Calculated properties

A titanium-for-zirconium substitution complexed with a fluorine-for-oxygen substitution in monoclinic ZrO2 (charge 0, spin 1/2, on the O site with 3 Zr at a mean 2.09 Å, about C1 symmetry, nucleus: Zr with 7 O at 2.06 to 2.29 Å, 3.38 Å from the atom with the most spin) was studied in hybrid DFT (HSE06) (remark: hardly checked against measurements for such a metal; the isotropic part is numerically unsure by about 3 MHz; the isotropic part lacks core polarization), where its isotropic component of the ⁹¹Zr hyperfine tensor equals -4.75 MHz.
An O atom (bonded to 2 In and 2 Zn at 1.99 to 2.51 Å) in amorphous indium-zinc oxide (1:2 In:Zn) (sample 3, generated by quenching, no defect introduced) was studied in LAK on r2SCAN geometries (remark: such values missed their lab check; a learned potential made the glass), where its NQCC C_Q for ¹⁷O equals 3.10 MHz.
Within ωB97M-V/SMD//B3LYP-D4, the water-only wet etch step on an oxidized Ge nitride surface (cluster GeF3-NH2, Ge-N bond hydrolyzed) (associative reaction in pure water with 3 more waters included explicitly) (remark: this method missed its lab check; the change with temperature is unreliable) is found to have a Gibbs free energy barrier at 80 °C (largest rise from the reactants or any preceding minimum) of 80.2 kJ mol⁻¹, a log10(k_Eyring/s⁻¹) per bond at 80 °C in pure water of 1.0, a Gibbs free energy barrier at 160 °C (largest rise from the reactants or any preceding minimum) of 81.2 kJ mol⁻¹ and a log10(k_Eyring/s⁻¹) per bond at 160 °C in pure water of 3.2.
Within DFT (r2SCAN), cleavage through a sheet of Sc on Al sites in the (01-12) plane of Al2O3 (space group R-3c) (corundum-type structure, 2.05 Sc per nm² or 1 per 2 primitive cells of the plane, neutral cell, cut between atomic planes 1.35 Å apart, with O outermost on both sides, with Sc on the relaxed surface after cleaving) (remark: may depend on the slab's thickness; may be a surface state) is found to have an ionization energy from the highest occupied level of the Sc-containing surface of 5.67 eV.
Within r2SCAN+rVV10//rev-vdW-DF2, HI* dissociation into H* and I* on CH2CHCH2-covered Ir(111) (CH2CHCH2 coverage 2.9 nm⁻²) (in-plane cell area 1.03 nm²) (remark: not checked against measurements; an adsorbed state may be short-lived) is found to have a ΔE_rxn (species adsorbed separately) of -1.95 eV.
Within HSE06 on r2SCAN+rVV10 geometries, Li-Ti co-doped wurtzite AlN with 2.08% Li and 4.17% Ti on the cation sites (zero stress, single Al45Ti2LiN48 SQS, lowest-energy unconstrained switching path found, 48 f.u. reversed) (remark: not checked against measurements) is found to have a switching barrier Eb of 80.3 meV per formula unit.
Within DFT (r2SCAN), a zirconium-for-gold substitution in AuAl2 (space group Fm-3m) (rich limits from the elemental reference phases or the onset of spontaneous vacancy formation, neglecting secondary compound phases) (remark: not checked against measurements) is found to have a heat of solution of bulk zirconium at the Au-rich limit of 3.57 eV and a heat of solution of bulk zirconium at the Al-rich limit of 2.12 eV.
Within DFT (r2SCAN), a vacant oxygen site complexed with an indium-for-zinc substitution in ZnO (total magnetic moment 0 μB for q = +3 and 1 μB for q = +2, metastable configuration at q = +2) (remark: one charge is never the lowest (negative U); the pair isn't bound at some charges; one charge would lose its carrier to a band; such values missed their lab check) is found to have a Franck–Condon relaxation energy in charge state +3 after a vertical transition from charge state +2 of 1.01 eV.